Calculated properties

According to r2SCAN+D3(BJ), Ca2PbI6 (calcium lead iodide) [#162] has an effective mass of electrons of 0.91 m₀. At the rev-vdW-DF2 level, C7H8O2Te [P-1] (at 4 GPa) shows an effective mass of electrons of 1.49 m₀. According to r2SCAN, Ga2Al4P3As3 [#6] (-1.5% biaxial strain parallel to (001), zero out-of-plane strain) has an effective mass of electrons of 0.33 m₀. At the PBEsol level, Ba2CaMgCd2Sb2As2 [#8] (remark: doubtful: the gap is so narrow that the bands may be inverted) shows an effective mass of electrons of 0.40 m₀. At the HSE06 level, Ba2Sr2Se3Te [#139] (under an applied pressure of 4 GPa) shows an effective mass of electrons of 0.36 m₀. According to mTASK, a sheet of ScGeBiTe4 (biaxial in-plane strain ε = +1%) has an effective mass of electrons of 0.49 m₀. According to r2SCAN+D3(BJ), fcc Ar [Fm-3m] (at 3 GPa) has an effective mass of electrons of 0.49 m₀. As measured, Ar (solid, Fm-3m) at ambient pressure has an electron mass of 0.5 m_e (from Wannier series of Xe impurity, impurity exciton spectra). According to HSE06, Li2AgAsI6 [#148] (remark: doubtful) has an effective mass of electrons of 1.22 m₀. At the LDA level, C2H6Hg [P21/c] shows an effective mass of electrons of 0.86 m₀. According to PBEsol, tetragonal CaTiO3 [I4/mcm] (remark: doubtful) has an effective mass of electrons of 0.75 m₀. According to r2SCAN, barium hexafluorostannate [#225] (+1.6% biaxial strain parallel to (111), zero out-of-plane strain) has an effective mass of electrons of 0.75 m₀. According to r2SCAN+rVV10, C4F6 [#166] (remark: doubtful) has an effective mass of electrons of 4.96 m₀. According to r2SCAN, ordered Zn0.5Cd0.5Te [#115] (under uniaxial strain of -1.5% in the [110] direction) has an effective mass of electrons of 0.10 m₀. At the r2SCAN+D3(BJ) level, CH3Cl3Sn [#62] (under an applied pressure of 4 GPa) shows an effective mass of electrons of 0.70 m₀. According to HSE06, Rb2MgBr2Cl2 [#139] has an effective mass of electrons of 0.37 m₀. According to r2SCAN, Ag2Al2S3Te [#5] (uniaxial ε_[001] = +1.6%, ε_⊥ = 0) has an effective mass of electrons of 0.22 m₀. At the LMBJ level, B2 magnesium monoxide shows an effective mass of electrons of 0.37 m₀. According to rSCAN, hexagonal boron nitride has an effective mass of electrons of 0.54 m₀. According to PBEsol, Ba2SrTi3O9 [Amm2] (-1.5% biaxial strain in the (010) plane) has an effective mass of electrons of 0.62 m₀. At the r2SCAN+D3(BJ) level, Hf2SnSSe5 [#156] (under biaxial strain of -1% in the (0001) plane) shows an effective mass of electrons of 0.42 m₀. At the revTPSS level, YLuAl2O6 [P-3m1] shows an effective mass of electrons of 0.37 m₀. At the r2SCAN level, CsGaSe3 (cesium gallium selenide) [#9] (remark: doubtful) shows an effective mass of electrons of 0.99 m₀. According to HSE06+D3(BJ), C24H28N2O4 [#15] (under an applied pressure of 2 GPa) has an effective mass of electrons of 1.34 m₀. At the HSE06 level, Zn4Te2SSe [#8] shows an effective mass of electrons of 0.17 m₀.